Calculated properties

[a mean-field microkinetic model on optB88-vdW//rev-vdW-DF2 (worse than guessing on published processes)] TiF4/Si3H8 thermal ALD of Ti5Si3 (TiF4 dosed first) on Si/Ti-terminated Ti5Si3(0001), doses: 10 Pa for 2 s then 100 Pa for 10 s, with 5 s purges (remark: this model missed its lab check; some by-products' volatility is assumed; no growth of Ti5Si3; that may be false, as this functional puts deposition too far uphill): net GPC (Si, 100 °C) = 0.00 atoms/nm², net GPC (Ti, 100 °C) = 0.00 atoms/nm²